Calculated properties

Within G0W0@HSE06, Mg₆VO₇ (R3̄) (start: HSE06) is found to have a G0W0 quasiparticle band gap with an HSE06 starting point of 4.50 eV, a smallest same-spin direct gap from G0W0 on top of HSE06 of 4.59 eV, a splitting between majority- and minority-spin conduction band edges in HSE06-based G0W0 of 0.00 eV and a VBM exchange splitting ΔE_ex (G₀W₀/HSE06) of 0.00 eV.